compound	space group	case	functional	remark	result
wurtzite AlN	P63mc	Re on Al's site, net spin 1 μB at charge +1 and 0 μB at charge 0	DD-r²SCAN	such barriers missed their lab check, and real ones can be far lower	classical capture barrier from the configuration-coordinate curves (electron capture at charge +1) 2.23 eV; Marcus capture barrier (electron capture at charge +1) 1.53 eV
sinoite (Si2N2O)	-	Hf interstitial migration, path: the lowest for long-range travel along one line, charge +2	HSE06 hybrid DFT	not checked against measurements	migration barrier 1.27 eV; migration volume (positive if pressure raises the barrier) 4.0 Å³
NbSi2	P6222	Be on Si's site	RPBE on r²SCAN geometries	not checked against measurements	solution energy (against bulk Be and bulk Si) 0.71 eV
lone S adatom on an octahedrally coordinated (1T) HfS2 monolayer	-	-	transition-state theory on r²SCAN+rVV10	this method missed its lab check on barriers	rate per path of hopping in the easiest direction (25 °C) 750 s⁻¹; rate per path of hopping in the easiest direction (100 °C) 82000 s⁻¹; rate per path of hopping in the easiest direction (250 °C) 1.7e+07 s⁻¹; rate per path of hopping in the easiest direction (400 °C) 3.4e+08 s⁻¹